Computed values

With HSE06, we obtain for NbMoN (P4/nmm) (-1% biaxial strain in the (001) plane) a lowest zone-center optical phonon frequency (negative if imaginary) of 150.5 cm⁻¹.

Calculations on GeCdSn2SbAs3 (Cm) with r2SCAN yield an average Ge-site bond length (4 nearest neighbors) of 2.654 Å.